DFT results

At the r2SCAN-L level, V7Cr [I4/mmm, no. 139] (under biaxial strain of -1.5% in the (001) plane) shows a volume of 12.9 Å³ per atom. According to r2SCAN+D3(BJ), PdNO2F6 [Cmmm, no. 65] (external pressure of 1.5 GPa) has a volume of 11.8 Å³ per atom. According to r2SCAN+SOC, ScPdCuSn [F-43m, no. 216] has a volume of 16.9 Å³ per atom. At the r2SCAN meta-GGA level, InNiSn [P4/nmm, no. 129] shows a volume of 19.4 Å³ per atom.